Simulation summary

We ran rev-vdW-DF2 on GaHf₂P (space group Cmcm, No. 63) (remark: doubtful: it includes the strain energy of another functional's geometry) and found that its formation energy per atom is -0.91 eV atom⁻¹. When CdBr₃ (space group C2, No. 5) is calculated with WC (remark: doubtful: it includes the strain energy of another functional's geometry), the formation energy per atom is -0.74 eV atom⁻¹. We ran AM05 on Nb₂TaC₂ (space group P4/mbm, No. 127) and found that its formation energy per atom is -0.26 eV atom⁻¹. When Sn₂ZnBeAs₄ (space group I4̄, No. 82) is calculated with r2SCAN, the formation energy per atom is -0.26 eV atom⁻¹. We ran LDA on TiNbSSe₃ (space group P3m1, No. 156) and found that its formation energy per atom is -1.04 eV atom⁻¹. We ran r2SCAN on NaK₃Se₂ (space group P4̄m2, No. 115) and found that its formation energy per atom is -1.25 eV atom⁻¹. We ran LDA on Ti2LiAl3 (space group Cmmm) and found that its formation energy per atom is -0.33 eV atom⁻¹. We ran PBEsol on GaIn₂LuN₄ (space group P3m1, No. 156) and found that its formation energy per atom is -0.48 eV atom⁻¹. We ran SCAN on Sc6Ga2N (space group Fm-3m) (remark: doubtful: it includes the strain energy of another functional's geometry) and found that its formation energy per atom is -0.85 eV atom⁻¹. We ran r2SCAN on antiperovskite Sc3AlC (space group Pm-3m) and found that its formation energy per atom is -0.74 eV atom⁻¹. We ran HSE06 on PtNbTa (space group Fmmm, No. 69) (remark: doubtful: it includes the strain energy of another functional's geometry) and found that its formation energy per atom is -0.53 eV atom⁻¹. When LuLaS₂ (space group P4/mmm, No. 123) is calculated with PBEsol, the formation energy per atom is -2.01 eV atom⁻¹.